We ran rev-vdW-DF2 on BCl2 adsorbed on Mo(110) (remark: some starts fell apart, so it may be short-lived) and found that its shortest Cl-Mo distance (adsorbate Cl, surface Mo) is 2.58 angstrom, its shortest B-Mo distance (adsorbate B, surface Mo) is 2.21 angstrom and its max. Cl-B bond length (adsorbate) is 1.94 angstrom.